Calculated properties

MgO6RhY2 [R3]
functional: DFT-r2SCAN
valence-band hole effective mass within the ab plane: 4.2 m0
m_h* along c: 3.1 m0

CuNa2O6Pt2 [C2/m]
functional: DFT-r2SCAN
effective hole mass parallel to b: 14 m0
hole band mass in a direction inclined at 15° to [100]: 43 m0
m_h at 15° to the (001) plane normal: 50 m0